Task: estimate the r2SCAN ΔSCF on HSE06 geometries result for a Si atom (bonded to 1 H at 1.79 Å and 3 C at 1.84 to 1.85 Å; bonded to the added H; 5.9 Å into the 4H-SiC from the interface at the Si face (0001) of 4H-SiC) at interstitial H (charge +1; 4.5 Å into the 4H-SiC from the interface at the Si face (0001) of 4H-SiC) in a stack of 4H-SiC substrate with its polar faces covered by nitrided SiO2 (remark: atoms' shifts narrowly missed their lab check; one small model of the interface; the frozen core made Si's shifts 12% too large in test molecules).
Answer: core-level Si 2p binding-energy shift (relative to the same atom without the defect) 1.16 eV

Task: estimate the r2SCAN ΔSCF on HSE06 geometries result for a Si atom (bonded to 4 Si at 2.35 to 2.42 Å; 1.3 Å from the defect's centre; 0.5 Å into the Si from the interface) at an O vacancy (charge 0; 0.6 Å into the amorphous SiO2 from the interface) in a stack of SiO2/Si(110) interface (remark: atoms' shifts narrowly missed their lab check; one small model of the interface; the frozen core made Si's shifts 12% too large in test molecules).
Answer: core-level Si 2p binding-energy shift (relative to the same atom without the defect) -0.68 eV